At the DFT-PBEsol level, Pb2ZrRuO6 (space group R3m) (on the lattice of Pb2ZrSnO6) shows a N(E) within ~0.2 eV of E_F of 0.319 states/eV per atom, a DOS spin polarization near E_F of -93.98 % and a highest spin moment of any atom of 1.375 μB.
According to DFT-PBEsol, CoNiSi₄ (space group #123) (biaxially strained by +2% in the (001) plane, cell otherwise fixed) has a N(E) within ~0.2 eV of E_F of 0.195 states/eV per atom and a ⟨σ_∥⟩ (tension positive) of 6.985 GPa.